Within B3LYP-D4/C-PCM, HF attack on an Al(OH)F(H2O)-NHAl(OH)2(H2O) cluster representing AlN with Al–N bond rupture in aqueous medium (3 further explicit waters, etchant at 1 mol/L, a path on which the metal first binds the new group) (remark: this method missed its lab check; the metal has fewer neighbors than in many solids, so may react far more easily than its film; the metal may hold too few waters; ωB97M-V's barriers on metals are below measured ones; forms with a further bridge, which can be much lower, were left out) is found to have a Gibbs free energy at 25 °C of the upper point relative to the lower point (points taken from the ωB97M-V barrier) of 53.6 kJ mol⁻¹.